Crystal, Space group, System, Theory, Shortest interatomic distance d(Ga–N) at the highest stress for pairs that were neighbours before straining [Å], Maximum Ga–N bond length at peak stress (bonds as defined in the unstrained crystal) [Å], Shortest interatomic distance d(Al–N) at the highest stress for pairs that were neighbours before straining [Å], Maximum Al–N bond length at peak stress (bonds as defined in the unstrained crystal) [Å]
gallium nitride, #186, "ordered substitutional alloy with Al occupying 1/2 of the Ga sites, wurtzite structure, neutral GaAlN2 cell of symmetry P3m1, Al fills whole (0001) planes, in tension along [0001], other stresses relaxed", r²SCAN, 1.94, 2.31, 1.9, 2.17